We ran rev-vdW-DF2 on CCHCHCHCO(ads) on Rh(211) and found that its minimum adsorbate–surface C–Rh distance is 1.97 Å, its minimum adsorbate–surface O–Rh distance is 2.06 Å, its longest carbon-carbon bond length in the adsorbate is 1.49 Å, its r<sub>max</sub>(C–H), adsorbate-internal bonds is 1.10 Å and its C–O bond length in the adsorbate is 1.29 Å.
When CH<sub>2</sub>CCH adsorbed on the Al/Rh termination of RhAl(110) is calculated with rev-vdW-DF2, the minimum adsorbate–surface C–Rh distance is 2.06 Å, the minimum adsorbate–surface C–Al distance is 2.29 Å, the r<sub>max</sub>(C–H), adsorbate-internal bonds is 1.10 Å and the longest carbon-carbon bond length in the adsorbate is 1.41 Å.